S<sub>2</sub>Zr (space group P-3m1); PBE+D3(BJ); cell volume per atom 21.8 A^3/atom